YPt3Ga2 (P63/mmc) by r²SCAN → σ_abs/V for a small spherical nanoparticle in water at λ = 400–700 nm 21 μm²/μm³, σ_abs/V for a small spherical nanoparticle in water at λ = 700–1350 nm 5.7 μm²/μm³
PtWZr2 (P4/mmm, #123) by r²SCAN → σ_abs/V for a small spherical nanoparticle in water at λ = 400–700 nm 12 μm²/μm³, σ_abs/V for a small spherical nanoparticle in water at λ = 700–1350 nm 4.4 μm²/μm³
PtNi3 (P4/mmm, #123) by r²SCAN → σ_abs/V for a small spherical nanoparticle in water at λ = 400–700 nm 14 μm²/μm³, σ_abs/V for a small spherical nanoparticle in water at λ = 700–1350 nm 3.0 μm²/μm³
InNi6Zr (P4/mmm, #123) by r²SCAN → σ_abs/V for a small spherical nanoparticle in water at λ = 400–700 nm 15 μm²/μm³, σ_abs/V for a small spherical nanoparticle in water at λ = 700–1350 nm 2.8 μm²/μm³
AlGa5Sc6 (Immm, #71) by r²SCAN → σ_abs/V for a small spherical nanoparticle in water at λ = 400–700 nm 13 μm²/μm³, σ_abs/V for a small spherical nanoparticle in water at λ = 700–1350 nm 3.2 μm²/μm³
Ni4TbSi (Cmmm, #65) by r²SCAN → σ_abs/V for a small spherical nanoparticle in water at λ = 400–700 nm 22 μm²/μm³, σ_abs/V for a small spherical nanoparticle in water at λ = 700–1350 nm 4.2 μm²/μm³
GaAuCuMg3Y3 (P-6, #174) by r²SCAN → σ_abs/V for a small spherical nanoparticle in water at λ = 400–700 nm 22 μm²/μm³, σ_abs/V for a small spherical nanoparticle in water at λ = 700–1350 nm 5.3 μm²/μm³
ScPd6Zn5 (Cmmm) by r²SCAN → σ_abs/V for a small spherical nanoparticle in water at λ = 400–700 nm 18 μm²/μm³, σ_abs/V for a small spherical nanoparticle in water at λ = 700–1350 nm 5.3 μm²/μm³
Zn2Pt6La3 (Im-3m, #229) by r²SCAN → σ_abs/V for a small spherical nanoparticle in water at λ = 400–700 nm 16 μm²/μm³, σ_abs/V for a small spherical nanoparticle in water at λ = 700–1350 nm 4.9 μm²/μm³
AgPt5Si (P4/mmm, #123) by r²SCAN → σ_abs/V for a small spherical nanoparticle in water at λ = 400–700 nm 17 μm²/μm³, σ_abs/V for a small spherical nanoparticle in water at λ = 700–1350 nm 4.4 μm²/μm³
CaCu2Ga (R-3m) by r²SCAN → σ_abs/V for a small spherical nanoparticle in water at λ = 400–700 nm 39 μm²/μm³, σ_abs/V for a small spherical nanoparticle in water at λ = 700–1350 nm 3.0 μm²/μm³
Pt7Ga3 (C2/m) by r²SCAN → σ_abs/V for a small spherical nanoparticle in water at λ = 400–700 nm 14 μm²/μm³, σ_abs/V for a small spherical nanoparticle in water at λ = 700–1350 nm 4.1 μm²/μm³